Simulation summary

| Crystal | Method | Lowest q = 0 optical phonon frequency ν_opt (minus sign if imaginary) [1/cm] |
|---|---|---|
| corundum-type In2O3 | DFT (PBE) | 117.0 |